First-principles data

| crystal | case | method | remark | result |
|---|---|---|---|---|
| the reaction Zr(N(CH3)2)(Cp)* → Zr(Cp)* + N(CH3)2* on Al-terminated D023-ZrAl3(110) | - | harmonic transition-state theory on optB88-vdW//rev-vdW-DF2 | the same calculation in rev-vdW-DF2 missed its lab check on barriers; the barrier may be too low, as DFT didn't follow the whole path | log10 of the forward rate constant in s⁻¹ (200 °C) 2.8; log10 of the forward rate constant in s⁻¹ (300 °C) 4.6; log10 of the forward rate constant in s⁻¹ (400 °C) 5.9; log10 of the backward rate constant in s⁻¹ (300 °C, per site at unit coverages) 1.5 |
| reaction Ru(Me-amd)(CO)* → Ru(Me-amd)* + CO* on Al/Ru-terminated RuAl(110) | Me-amd: N,N'-dimethylacetamidinate | harmonic transition-state theory on rev-vdW-DF2 | this method missed its lab check on barriers | log10 of the forward rate constant in s⁻¹ (200 °C) 7.4; log10 of the forward rate constant in s⁻¹ (300 °C) 8.5; log10 of the forward rate constant in s⁻¹ (400 °C) 9.2; log10 of the backward rate constant in s⁻¹ (300 °C, per site at unit coverages) 4.8 |
| decomposition of adsorbed CoH(PF₃)₄ to adsorbed Co(PF₃)₄ and adsorbed H on silicon-terminated CoSi₂(111) with 16.1 preadsorbed silicon atoms per square nanometer | slab area 1.49 × 10⁻¹⁴ cm² per cell | harmonic transition-state theory on optB88-vdW//rev-vdW-DF2 | the same calculation in rev-vdW-DF2 missed its lab check on clean surfaces' barriers; no saddle, and the path may rise further; may be too fast, as any rise to the separated fragments isn't counted | log10 of the forward rate constant in s⁻¹ (200 °C) 11.4; log10 of the forward rate constant in s⁻¹ (300 °C) 11.7; log10 of the forward rate constant in s⁻¹ (400 °C) 12.0; log10 of the reaction probability per collision from the gas (300 °C) -0.3 |
| the reaction MoOCl3* → MoCl3* + O* on Mo(110) precovered with 10.7 H per nm² | 1.12 nm² cell | harmonic transition-state theory on RPBE//rev-vdW-DF2 | it may split as it lands; may be too fast, as any rise to the separated fragments isn't counted | log10 of the forward rate constant in s⁻¹ (200 °C) 10.3; log10 of the forward rate constant in s⁻¹ (300 °C) 10.7; log10 of the forward rate constant in s⁻¹ (400 °C) 11.0 |
| reaction AlH(CH3)2* → AlH(CH3)* + CH3* on Al/Ni-terminated NiAl(110) precovered with 2.4 dmap per nm² | 1.64 nm² cell, dmap: 1-dimethylamino-2-propoxide | harmonic transition-state theory on optB88-vdW//rev-vdW-DF2 | the same calculation in rev-vdW-DF2 missed its lab check on clean surfaces' barriers; the layer rearranges into a higher form than its reference, and a lower one may exist; an adsorbed state may be short-lived; the layer has a lower arrangement that the search missed | log10 of the forward rate constant in s⁻¹ (200 °C) 4.5; log10 of the forward rate constant in s⁻¹ (300 °C) 5.9; log10 of the forward rate constant in s⁻¹ (400 °C) 6.9 |
| bromine loss from adsorbed SiBr₃Cl (SiBr₃Cl* → SiBr₂Cl* + Br*) on the Mo/Si-terminated (110) slab of tetragonal MoSi₂ | - | harmonic transition-state theory on r²SCAN+rVV10//rev-vdW-DF2 | the same calculation in rev-vdW-DF2 missed its lab check on barriers; the barrier may be too low, as DFT didn't follow the whole path | log10 of the forward rate constant in s⁻¹ (200 °C) 10.0; log10 of the forward rate constant in s⁻¹ (300 °C) 10.5; log10 of the forward rate constant in s⁻¹ (400 °C) 10.8; log10 of the backward rate constant in s⁻¹ (300 °C, per site at unit coverages) 4.8; log10 of the reaction probability per collision from the gas (300 °C) 0.0 |
| HF* decomposition into F* + H* on aluminum/iridium-terminated IrAl(110) with 11.7 F per nm² already adsorbed | slab area 1.02 × 10⁻¹⁴ cm² per cell | harmonic transition-state theory on RPBE//rev-vdW-DF2 | the surface itself rearranges; the layer rearranges into a lower form than its reference; the layer has a lower arrangement that the search missed; counts from the reactant's rearranged layer; the top may be too high, as its layer is in a higher form than the reactant's; may include a further rebuilding of the surface | log10 of the forward rate constant in s⁻¹ (200 °C) 6.9; log10 of the forward rate constant in s⁻¹ (300 °C) 8.0; log10 of the forward rate constant in s⁻¹ (400 °C) 8.9 |
| the reaction HI* → H* + I* on Si-terminated NbSi2(10-12) precovered with 5.2 I per nm² | 1.53 nm² cell | harmonic transition-state theory on rev-vdW-DF2 | this method missed its lab check on clean surfaces' barriers; the surface itself rearranges; the saddle is mainly another motion than the bond's breaking | log10 of the forward rate constant in s⁻¹ (200 °C) 10.7; log10 of the forward rate constant in s⁻¹ (300 °C) 11.0; log10 of the forward rate constant in s⁻¹ (400 °C) 11.2; log10 of the backward rate constant in s⁻¹ (300 °C, per site at unit coverages) 2.0 |
| reaction Ru(chd)(CO)3* → Ru(cyclo[CH2CHCHCHCHCH])(CO)3* + H* on Ru(10-15) | chd: 1,3-cyclohexadiene | harmonic transition-state theory on optB88-vdW//rev-vdW-DF2 | the same calculation in rev-vdW-DF2 missed its lab check on barriers; the barrier may be far too high, as the path may not begin at the reactant's lowest pose; it probably has a faster way to split | log10 of the forward rate constant in s⁻¹ (200 °C) -0.5; log10 of the forward rate constant in s⁻¹ (300 °C) 1.7; log10 of the forward rate constant in s⁻¹ (400 °C) 3.3 |
| reaction Sc(N(CH3)2)3* + H* → Sc(N(CH3)2)2* + HN(CH3)2* on Al/Sc-terminated Al3Sc(111) precovered with 10.3 H per nm² | slab area 2.03 × 10⁻¹⁴ cm² per cell | harmonic transition-state theory on optB88-vdW//rev-vdW-DF2 | the same calculation in rev-vdW-DF2 missed its lab check on clean surfaces' barriers; the surface itself rearranges; the barrier may be too low, as DFT didn't follow the whole path; DFT didn't follow the whole path; may be too fast, as any rise to the separated fragments isn't counted | log10 of the forward rate constant in s⁻¹ (200 °C, per site at unit coverages) 2.7; log10 of the forward rate constant in s⁻¹ (300 °C, per site at unit coverages) 4.5; log10 of the forward rate constant in s⁻¹ (400 °C, per site at unit coverages) 5.8 |
| the reaction Mo(CH3NCH2)* → Mo* + CH3NCH2* on Si-terminated Mo3Si(110) precovered with 17.7 Si per nm² | 1.35 nm² cell | harmonic transition-state theory on r²SCAN+rVV10//rev-vdW-DF2 | the same calculation in rev-vdW-DF2 missed its lab check on clean surfaces' barriers; the surface itself rearranges; the barrier may be too high, as the path starts above the reactants' lowest state; the search may have missed a lower arrangement of the layer; only an estimate, as no saddle converged | log10 of the forward rate constant in s⁻¹ (200 °C) -3.2; log10 of the forward rate constant in s⁻¹ (300 °C) -0.2; log10 of the forward rate constant in s⁻¹ (400 °C) 1.9 |
| the reaction Si3H8* → SiH3SiHSiH3* + H* on Si-terminated C54-TiSi2(111) precovered with 3.9 (Cp) per nm² | 1.82 nm² cell | harmonic transition-state theory on RPBE//rev-vdW-DF2 | it may split as it lands; the layer has a lower arrangement that the search missed; the surface itself rearranges; the layer rearranges into a higher form than its reference, and a lower one may exist; the barrier may be too low, as DFT didn't follow the whole path; the reactant is unbound in this method, so this means little | log10 of the forward rate constant in s⁻¹ (200 °C) -15.9; log10 of the forward rate constant in s⁻¹ (300 °C) -11.2; log10 of the forward rate constant in s⁻¹ (400 °C) -7.8 |
| reaction RuCl2(CO)3* → RuCl2(CO)2* + CO* on Ru/Si-terminated CsCl-type RuSi(110) precovered with 3.1 N(CH3)2 per nm² | slab area 0.97 × 10⁻¹⁴ cm² per cell | harmonic transition-state theory on rev-vdW-DF2 | this method missed its lab check on clean surfaces' barriers; the surface itself rearranges; the layer rearranges into a higher form than its reference, and a lower one may exist; may be too fast, as any rise to the separated fragments isn't counted; further bonds break past the saddle | log10 of the forward rate constant in s⁻¹ (200 °C) 5.3; log10 of the forward rate constant in s⁻¹ (300 °C) 6.6; log10 of the forward rate constant in s⁻¹ (400 °C) 7.5; log10 of the reaction probability per collision from the gas (300 °C, if the layer doesn't block it) 0.0 |
| surface reaction CH₃OH(ads) → CH₂OH(ads) + H(ads) on Ir(211) precovered with 1.6 ethylcyclopentadienyl groups per nm² | slab area 1.82 × 10⁻¹⁴ cm² per cell | harmonic transition-state theory on r²SCAN+rVV10//rev-vdW-DF2 | the same calculation in rev-vdW-DF2 missed its lab check on clean surfaces' barriers; the barrier may be too high, as the path starts above the reactants' lowest state | log10 of the forward rate constant in s⁻¹ (200 °C) 9.1; log10 of the forward rate constant in s⁻¹ (300 °C) 9.7; log10 of the forward rate constant in s⁻¹ (400 °C) 10.1; log10 of the backward rate constant in s⁻¹ (300 °C, per site at unit coverages) 1.9 |
| BH₃* → BH₂* + H* on Rh(111) already carrying 11.9 × 10¹⁴ F adatoms/cm² | slab area 1.01 × 10⁻¹⁴ cm² per cell | harmonic transition-state theory on optB88-vdW//rev-vdW-DF2 | the same calculation in rev-vdW-DF2 missed its lab check on clean surfaces' barriers | log10 of the forward rate constant in s⁻¹ (200 °C) 9.9; log10 of the forward rate constant in s⁻¹ (300 °C) 10.5; log10 of the forward rate constant in s⁻¹ (400 °C) 10.9; log10 of the backward rate constant in s⁻¹ (300 °C, per site at unit coverages) 12.2 |
| Mo(NH₃)(PF₃)₅* dissociation to Mo(NH₃)(PF₃)₄* + PF₃* on β-Mo₂N(001) (Mo/N termination) | - | harmonic transition-state theory on r²SCAN+rVV10//rev-vdW-DF2 | the same calculation in rev-vdW-DF2 missed its lab check on barriers; may include the slab's own magnetism; a lower path, on which other bonds change too, may exist; only an estimate, as no saddle converged | log10 of the forward rate constant in s⁻¹ (200 °C) 1.7; log10 of the forward rate constant in s⁻¹ (300 °C) 4.0; log10 of the forward rate constant in s⁻¹ (400 °C) 5.5; log10 of the backward rate constant in s⁻¹ (300 °C, per site at unit coverages) -13.7 |
| reaction WOCl₄* → WCl₄* + O* on Si-terminated tetragonal WSi₂(112) precovered with 3.2 N(CH₃)₂ per nm² | slab area 1.24 × 10⁻¹⁴ cm² per cell | harmonic transition-state theory on RPBE//rev-vdW-DF2 | the barrier may be far too high, as the path may not begin at the reactant's lowest pose; the surface itself rearranges; the path may rise further; only an estimate, as no saddle converged; may be too fast, as any rise to the separated fragments isn't counted; the reactant is unbound in this method, so this means little | log10 of the forward rate constant in s⁻¹ (200 °C) 2.9; log10 of the forward rate constant in s⁻¹ (300 °C) 4.6; log10 of the forward rate constant in s⁻¹ (400 °C) 5.9 |
| the reaction Ni(CH2CHCH2)2* → Ni(CH2CHCH2)(CH2CHCH)* + H* on Ni/Si-terminated NiSi(111) precovered with 5.2 Cl per nm² | 1.16 nm² cell | harmonic transition-state theory on rev-vdW-DF2 | this method missed its lab check on clean surfaces' barriers; the layer rearranges into a higher form than its reference, and a lower one may exist; the barrier may be too high, as the path starts above the reactants' lowest state; the search may have missed a lower arrangement of the layer; may be too fast, as any rise to the separated fragments isn't counted | log10 of the forward rate constant in s⁻¹ (200 °C) 0.9; log10 of the forward rate constant in s⁻¹ (300 °C) 2.9; log10 of the forward rate constant in s⁻¹ (400 °C) 4.3 |
| Co(CH₃N(CH₃)CH₂CHN(CH₃)CH₃)Cl₂* → CoCl₂* + CH₃N(CH₃)CH₂CHN(CH₃)CH₃* on Co(0001) | - | harmonic transition-state theory on RPBE//rev-vdW-DF2 | - | log10 of the forward rate constant in s⁻¹ (200 °C) 12.0; log10 of the forward rate constant in s⁻¹ (300 °C) 12.1; log10 of the forward rate constant in s⁻¹ (400 °C) 12.2 |
| the reaction SiCl2I2* → SiCl2I* + I* on Si-terminated Mo5Si3(110) | - | harmonic transition-state theory on r²SCAN+rVV10//rev-vdW-DF2 | the same calculation in rev-vdW-DF2 missed its lab check on barriers; DFT didn't follow the whole path | log10 of the forward rate constant in s⁻¹ (200 °C) 10.1; log10 of the forward rate constant in s⁻¹ (300 °C) 10.5; log10 of the forward rate constant in s⁻¹ (400 °C) 10.8; log10 of the backward rate constant in s⁻¹ (300 °C, per site at unit coverages) -4.5; log10 of the reaction probability per collision from the gas (300 °C) -0.5 |
| the reaction Si3H8* → SiH3SiHSiH3* + H* on Ni-terminated δ-Ni2Si(100) (axes b < a < c) precovered with 2.9 PF3 per nm² | 1.05 nm² cell | harmonic transition-state theory on RPBE//rev-vdW-DF2 | the layer rearranges into a higher form than its reference, and a lower one may exist; an adsorbate has partly split; it may split as it lands | log10 of the forward rate constant in s⁻¹ (200 °C) 12.3; log10 of the forward rate constant in s⁻¹ (300 °C) 12.5; log10 of the forward rate constant in s⁻¹ (400 °C) 12.6 |
| SiCl₄(a) → SiCl₃(a) + Cl(a) on Si-terminated TaSi₂(101̄2) predosed to a coverage of 6.5 I atoms/nm² | slab area 1.53 × 10⁻¹⁴ cm² per cell | harmonic transition-state theory on optB88-vdW//rev-vdW-DF2 | the same calculation in rev-vdW-DF2 missed its lab check on clean surfaces' barriers; the surface itself rearranges; an adsorbed state may be short-lived; the barrier may be too high, as the path starts above the reactants' lowest state; the layer rearranges into a higher form than its reference, and a lower one may exist; the search may have missed a lower arrangement of the layer; DFT didn't follow the whole path; may be too fast, as any rise to the separated fragments isn't counted | log10 of the forward rate constant in s⁻¹ (200 °C) -20.2; log10 of the forward rate constant in s⁻¹ (300 °C) -14.6; log10 of the forward rate constant in s⁻¹ (400 °C) -10.7 |
| reaction Hf(N(CH3)2)4* + H* → Hf(N(CH3)2)3* + HN(CH3)2* on Hf/N-terminated HfN(100) | - | harmonic transition-state theory on rev-vdW-DF2 | this method missed its lab check on barriers; the saddle is only one stage's, and another may be higher; a lower minimum lies just before the saddle; DFT didn't follow the whole path | log10 of the forward rate constant in s⁻¹ (200 °C, per site at unit coverages) -5.5; log10 of the forward rate constant in s⁻¹ (300 °C, per site at unit coverages) -2.5; log10 of the forward rate constant in s⁻¹ (400 °C, per site at unit coverages) -0.4 |
| the reaction CF2C(O)CHC(CF3)O* → CF3C(O)CHC(CF)O* + F* on Al/Cu-terminated θ-CuAl2(101) | - | harmonic transition-state theory on RPBE//rev-vdW-DF2 | the saddle has no imaginary mode on a rigid slab | log10 of the forward rate constant in s⁻¹ (200 °C) 6.1; log10 of the forward rate constant in s⁻¹ (300 °C) 7.0; log10 of the forward rate constant in s⁻¹ (400 °C) 7.7; log10 of the backward rate constant in s⁻¹ (300 °C, per site at unit coverages) -11.9 |